First-principles data

Task: estimate the r²SCAN result for BaAl2 in P4/nmm.
Answer: crystal density 3.61 g/cm^3, formation energy with respect to competing phases 6 meV/atom, cohesive energy per atom 3.36 eV per atom and total DOS at the Fermi energy 0.24 per eV per atom

Task: estimate the GGA-PBE result for ThAu2Pb in Fm-3m.
Answer: crystal density 14.27 g/cm^3, formation energy with respect to competing phases 3 meV/atom, cohesive energy per atom 4.38 eV per atom and total DOS at the Fermi energy 0.38 per eV per atom

Q: What does r2SCAN+rVV10 give for In2AlTeI3 in P2_1?
A: The crystal density is 4.71 g/cm^3, the formation energy with respect to competing phases is 58 meV/atom and the cohesive energy per atom is 2.79 eV per atom.

Task: estimate the r²SCAN result for ThV2Si2 in I4/mmm.
Answer: crystal density 7.25 g/cm^3, cohesive energy per atom 5.56 eV per atom and total DOS at the Fermi energy 0.401 per eV per atom

Q: What does r2SCAN+rVV10 give for Zn2SnS4 in I-4?
A: The crystal density is 4.09 g/cm^3 and the cohesive energy per atom is 3.46 eV per atom.

Task: estimate the r²SCAN result for Zn3S2Cl2 in Pm.
Answer: crystal density 3.53 g/cm^3 and cohesive energy per atom 2.95 eV per atom

Task: estimate the r2SCAN+D4 result for ThTeO4 in P2_1/c.
Answer: crystal density 7.56 g/cm^3 and formation energy with respect to competing phases 48 meV/atom

Q: What does r²SCAN give for K2NaInBr6 in P2_1/c?
A: The crystal density is 3.63 g/cm^3, the formation energy with respect to competing phases is -5 meV/atom and the cohesive energy per atom is 2.90 eV per atom.

Q: What does r²SCAN give for CaMgSi in P4/nmm?
A: The crystal density is 2.20 g/cm^3 and the cohesive energy per atom is 3.30 eV per atom.

Q: What does r²SCAN give for tetragonal scheelite BiVO4 in I4_1/a?
A: The crystal density is 7.06 g/cm^3, the formation energy with respect to competing phases is -62 meV/atom and the cohesive energy per atom is 5.17 eV per atom.
Experimentally, BiVO4 (pucherite, Pbcn) has a density of 6.57 g/cm³ (calculated from X-ray cell).

Q: What does r²SCAN give for NaNO2 in Imm2?
A: The crystal density is 2.21 g/cm^3, the formation energy with respect to competing phases is 29 meV/atom and the cohesive energy per atom is 3.82 eV per atom.
In the lab, it shows a density of 2.17 g/cm³.

Q: What does r²SCAN give for Mg2Ga in I4/mcm?
A: The crystal density is 3.23 g/cm^3, the cohesive energy per atom is 2.21 eV per atom and the total DOS at the Fermi energy is 0.33 per eV per atom.
Experimentally, Mg2Ga (P-62c) has a density of 3.25 g/cm³ (single crystal, X-ray density).

Q: What does r²SCAN give for GdNiGa4 in Cmcm?
A: The crystal density is 8.07 g/cm^3, the formation energy with respect to competing phases is 9 meV/atom, the cohesive energy per atom is 3.89 eV per atom and the total DOS at the Fermi energy is 0.30 per eV per atom.

Task: estimate the r2SCAN+rVV10 result for Ag3VTe4 in P-43m.
Answer: crystal density 5.83 g/cm^3, formation energy with respect to competing phases 105 meV/atom and cohesive energy per atom 3.20 eV per atom

Q: What does GGA-PBE give for Zr2Ir in I4/mcm?
A: The crystal density is 10.16 g/cm^3, the formation energy with respect to competing phases is 4 meV/atom, the cohesive energy per atom is 7.25 eV per atom and the total DOS at the Fermi energy is 1.23 per eV per atom.

Q: What does r2SCAN+rVV10 give for BaGeH in Cmcm?
A: The crystal density is 4.89 g/cm^3, the formation energy with respect to competing phases is 56 meV/atom, the cohesive energy per atom is 3.47 eV per atom and the total DOS at the Fermi energy is 0.27 per eV per atom.